Calculated properties

1. BiSb5Se6Te3 in P1, #1, neutral vacant tellurium site (Va_Te) (next to 1 Bi and 5 Sb), supercell size: 30 atoms, reference: pure elements: r²SCAN+D4 (remark: doubtful: it includes the strain energy of another functional's geometry) defect formation enthalpy ΔHf 1.37 eV